formula	symmetry	theory	result
tetragonal Ag3Y2	I4/mmm	PBEsol	C33 110.2 GPa; C44 38.52 GPa; isotropically averaged Drude plasma energy 4.217 eV; intraband plasma frequency ωp (E ∥ ab) 4.364 eV; intraband plasma energy for polarisation parallel to the c axis 3.905 eV; direction-averaged resistivity scaling figure of merit (ρ0λ) 13.60 10⁻¹⁶ Ω m²
tetragonal IrRuBaGe2	I-4m2	PBEsol	C33 84.45 GPa; C44 60.65 GPa; isotropically averaged Drude plasma energy 3.572 eV; intraband plasma frequency ωp (E ∥ ab) 2.968 eV; intraband plasma energy for polarisation parallel to the c axis 4.546 eV; direction-averaged resistivity scaling figure of merit (ρ0λ) 20.43 10⁻¹⁶ Ω m²
rhombohedral BiRbSe2	R-3m	PBEsol	C33 57.92 GPa; C44 23.38 GPa; ν_VRH 0.263; speed of sound (longitudinal, polycrystalline) 3.213 km s⁻¹; transverse acoustic velocity vT in polycrystalline form 1.821 km s⁻¹; elastic Debye temperature θD 191.2 K
tetragonal YGeS	P4/nmm	PBEsol	C33 154.9 GPa; C44 38.64 GPa; ν_VRH 0.236; speed of sound (longitudinal, polycrystalline) 5.542 km s⁻¹; transverse acoustic velocity vT in polycrystalline form 3.256 km s⁻¹; elastic Debye temperature θD 394.6 K
tetragonal RuHfTi4	P4/mmm	PBEsol	C33 169.2 GPa; C44 72.27 GPa; isotropically averaged Drude plasma energy 4.300 eV; intraband plasma frequency ωp (E ∥ ab) 4.835 eV; intraband plasma energy for polarisation parallel to the c axis 2.954 eV; direction-averaged resistivity scaling figure of merit (ρ0λ) 9.346 10⁻¹⁶ Ω m²
hexagonal GaInHf4O2	P-6m2	PBEsol	C33 218.4 GPa; C44 78.46 GPa; ν_VRH 0.300; speed of sound (longitudinal, polycrystalline) 4.508 km s⁻¹; transverse acoustic velocity vT in polycrystalline form 2.408 km s⁻¹; elastic Debye temperature θD 320.2 K
tetragonal LiCsS	P4/nmm	PBEsol	C33 26.50 GPa; C44 14.82 GPa; ν_VRH 0.225; speed of sound (longitudinal, polycrystalline) 3.355 km s⁻¹; transverse acoustic velocity vT in polycrystalline form 1.998 km s⁻¹; elastic Debye temperature θD 225.0 K
trigonal TiHf2SSe5	P3m1	rVV10	C33 43.36 GPa; C44 11.32 GPa; ν_VRH 0.239
rhombohedral AlGa3P3Sb	R3m	PBEsol	C33 147.0 GPa; C44 38.74 GPa; maximum phonon frequency at Γ (simulation cell) 402.9 cm^-1; ν_VRH 0.254; empirical-model Hv 6.600 GPa; speed of sound (longitudinal, polycrystalline) 5.598 km s⁻¹
tetragonal Ta8Ge3C	P422	HSE06	C33 308.9 GPa; C44 113.0 GPa; ν_VRH 0.296; speed of sound (longitudinal, polycrystalline) 5.036 km s⁻¹; transverse acoustic velocity vT in polycrystalline form 2.710 km s⁻¹; elastic Debye temperature θD 359.2 K
rhombohedral In2CaAs2	R-3m	r²SCAN	C33 97.91 GPa; C44 30.50 GPa; ν_VRH 0.239; speed of sound (longitudinal, polycrystalline) 4.342 km s⁻¹; transverse acoustic velocity vT in polycrystalline form 2.543 km s⁻¹; elastic Debye temperature θD 280.0 K
La3NiAl5	P-62m	PBEsol	C33 104.2 GPa; C44 63.92 GPa; ν_VRH 0.267; speed of sound (longitudinal, polycrystalline) 4.757 km s⁻¹; transverse acoustic velocity vT in polycrystalline form 2.681 km s⁻¹; elastic Debye temperature θD 316.8 K